Calculated properties

compound  space group  case  method  result
MnCu₃KS₄  P4̄3m  +0.75% biaxial strain in the (001) plane  MACE-MPA-0 (machine-learned potential)  energy relative to the unstrained cell 0.293 meV/atom; mean in-plane stress, positive in tension 0.298 GPa
tausonite (TiSrO₃)  -  +1.2% uniaxial strain along [111]  GGA-PBEsol  energy relative to the unstrained cell 1.591 meV/atom; uniaxial stress, positive in tension 3.522 GPa
tetragonal ZrOS  P4/nmm  +1.5% biaxial strain in the (001) plane, other dimensions held  PET-OMat-S (machine-learned potential)  energy relative to the unstrained cell 7.224 meV/atom; mean in-plane stress, positive in tension 5.421 GPa
Al₄Ga₄As₇Sb  Pm  -3% uniaxial strain along [001]  PET-OMAD-S (machine-learned potential)  energy relative to the unstrained cell 7.346 meV/atom; uniaxial stress, positive in tension -3.324 GPa